Calculated properties

With an independent-particle absorption spectrum (r²SCAN+U), we obtain for CuMnVO4 (Cmcm) a theoretical maximum solar cell efficiency for a film 100 nm thick of 18.9 %.